DFT results

Calculations on Ge–O bond cleavage in Ge(OGeH<sub>3</sub>)<sub>2</sub>(OH)-OGeH<sub>3</sub> (a cluster model of GeO<sub>2</sub>) by HF<sub>2</sub>⁻ in aqueous solution (3 further explicit waters, etchant at 1 mol/L, associative path) with ωB97M-V/C-PCM//B3LYP-D4 (remark: this method missed its lab check) yield a ΔG of the reactant complex vs. separated reactants (25 °C) of 18.2 kJ/mol, a first transition-state free energy referenced to the reactants at infinite separation (germanium–fluorine bond formation, 25 °C) of 31.6 kJ/mol, a Gibbs free energy of the first intermediate (adduct) relative to the separated reactants at 25 °C of 6.5 kJ/mol, a ΔG of the second intermediate vs. separated reactants (adduct, 25 °C) of 8.8 kJ/mol and a product-complex free energy at 25 °C, referenced to the free reactants of -8.0 kJ/mol.